Simulation summary

Formula	Symmetry	System	Theory	Result
RuAl	No. 221	N_i–N_i defect pair, CsCl type structure, 108-site supercell, 3.02 Å apart, sharing 2 host neighbours, each N beside 2 Al and 4 Ru	DFT-r2SCAN	change in total relaxation volume on association of the two defects 0.2 Å3; greatest distance moved by a host atom 0.35 Å; N Bader charge -1.68 e; shortest N-Al interatomic distance 1.84 Å
Mo	No. 229	Ti-F complex (substitutional Ti and off-center substitutional F on two Mo sites), 108-site supercell, 3.38 Å apart, on lattice sites 2.73 Å apart, sharing no host neighbours, F beside 5 Mo	DFT-r2SCAN	change in total relaxation volume on association of the two defects 0.5 Å3; greatest distance moved by a host atom 0.08 Å; Ti Bader charge 1.20 e; shortest Ti-Mo interatomic distance 2.73 Å; off-center displacement of Ti 0.06 Å; F Bader charge -0.80 e
Ru	P63/mmc	C-O pair (interstitial C and interstitial O), 96-site supercell, 3.16 Å apart, sharing 1 host neighbour, C beside 6 Ru, O beside 4 Ru	DFT-r2SCAN	change in total relaxation volume on association of the two defects 0.4 Å3; greatest distance moved by a host atom 0.35 Å; C Bader charge -0.83 e; shortest C-Ru interatomic distance 1.93 Å; O Bader charge -0.96 e; shortest O-Ru interatomic distance 1.87 Å